Simulation summary

| compound | space group | case | functional | remark | result |
|---|---|---|---|---|---|
| trigonal platinum disulfide (PtS2) | P-3m1, No. 164 | neutral Pt_i defect, 27-atom cell | optB88-vdW | - | calculated E_LUMO − E_HOMO 0.000 eV |
| monoclinic ordered Si1.5Ge0.5C | C2, No. 5 | neutral Va_C defect (site 2 of 3), 36-atom cell | PBE | - | calculated E_LUMO − E_HOMO 0.062 eV |
| trigonal ZnMnS2 | P3m1, No. 156 | Ag_Mn defect, 1 in 9 | LDA | not the ground state | calculated E_LUMO − E_HOMO 0.000 eV |
| monoclinic ordered Ge0.7Si0.3 | Cm, No. 8 | As_Ge defect (site 4 of 7), 1 in 21 | GFN1-xTB (tight binding) | - | calculated E_LUMO − E_HOMO 0.000 eV |
| MgAgAs-type NiLuSb | - | neutral Va_Ni defect, 24-atom cell | PBE | - | calculated E_LUMO − E_HOMO 0.000 eV |
| chalcopyrite silver indium selenide | - | neutral Ag_In defect, 32-atom cell | PBE | - | calculated E_LUMO − E_HOMO 0.000 eV |
| trigonal ZnHg3Cd2Te6 | P3m1, No. 156 | - | PBEsol | - | calculated E_LUMO − E_HOMO 0.000 eV |
| monoclinic zinc metastannate (ZnSnO3) | C2/m, No. 12 | N_O defect (next to 2 Sn and 1 Zn), 16.7% N | rSCAN | - | calculated E_LUMO − E_HOMO 0.707 eV |
| monoclinic In3As2Sb | Pm, No. 6 | neutral Sb_In defect (site 1 of 6), 24-atom cell | LDA | - | calculated E_LUMO − E_HOMO 0.000 eV |
| trigonal SnTiS3Se | P3m1, No. 156 | - | r2SCAN+rVV10 | - | calculated E_LUMO − E_HOMO 0.180 eV |
| SnSi3 | P-3m1 | B substituting for Si (next to 4 Si), 1 in 24 | PBE | - | calculated E_LUMO − E_HOMO 0.000 eV |
| In2SbAs | P-4m2 | neutral In vacancy, 32-atom cell | PBEsol | - | calculated E_LUMO − E_HOMO 0.000 eV |
| monoclinic ordered Sn0.2Si0.3Ge0.5 | Cm, No. 8 | neutral Va_Sn defect, 30-atom cell | LDA | - | calculated E_LUMO − E_HOMO 0.000 eV |
| tetragonal In3PAs2 | I-4m2, No. 119 | Pb_In defect (next to 4 As), under -1.5% of biaxial strain in the (001) plane, 6.67% Pb | LDA | - | calculated E_LUMO − E_HOMO 0.000 eV |
| spinel zinc orthostannate | - | neutral Zn_Sn defect, 28-atom cell | PBE | - | calculated E_LUMO − E_HOMO 0.000 eV |
| graphite (carbon) | P6_3/mmc, No. 194 | Li_C defect (site 1 of 2), 1 in 48 | PBEsol0 | doubtful: the moment doesn't fit the electron count, so bands are partly filled on this k-mesh | calculated E_LUMO − E_HOMO 0.000 eV; net spin magnetization integrated over the cell 1.5 Bohr magnetons; largest atomic spin magnetic moment 0.225 Bohr magnetons |
| triclinic SbTiNbO6 | P-1, No. 2 | N_O defect (site 4 of 6), 8.33% N | LDA | - | calculated E_LUMO − E_HOMO 0.128 eV |
| Sb4Se3Te3 | P1 | neutral Te-on-Se antisite (site 2 of 3), 30-atom cell | PBE+D3(BJ) | - | calculated E_LUMO − E_HOMO 0.000 eV |
| SiGe | P-6m2 | Sb substituting for Si (next to 4 Si), 1 in 16 | PBE | - | calculated E_LUMO − E_HOMO 0.000 eV |
| SnSi2Ge3 | P1 | neutral Si-on-Ge antisite (site 1 of 6), 24-atom cell | PBE | - | calculated E_LUMO − E_HOMO 0.071 eV |
| monoclinic GaInPAs | Cm, No. 8 | - | LDA | - | calculated E_LUMO − E_HOMO 0.043 eV |
| orthorhombic GaInCu2O4 | Pmma, No. 51 | Pb_Ga defect, 1 in 4 | PBEsol | - | calculated E_LUMO − E_HOMO 0.000 eV |
| tetragonal Ta2Se8I | I422, No. 97 | Te_I defect, 1 in 4 | PBEsol | - | calculated E_LUMO − E_HOMO 0.000 eV |
| InGaTe2 | P-6m2 | - | optB86b-vdW | - | calculated E_LUMO − E_HOMO 0.164 eV |